Computed values

Calculations on InPaF8 in P-4 with r2SCAN+rVV10 yield a volume of 12 Å³ per atom. With r2SCAN+U, we obtain for Pt₂CrO₆ in Pmn2₁ a bulk modulus of 174 GPa. Calculations on Co₂FeTaO₆ in R3 with r2SCAN+U yield a largest atomic moment of 3.94 μB, a magnetisation of 0.00 T and a lead of parallel spins over the best other order of -35 meV per magnetic atom. Calculations on GdBeB in P63/mmc with DFT-r2SCAN yield a bulk modulus of 106 GPa.